| Compound | Space group | Method | Mean energy of a set of vacancies [eV] |
|---|---|---|---|
| cubic ordered CaMg₀.₅Zn₀.₅ | Fm3̄m | DFT-r2SCAN | 0.37 |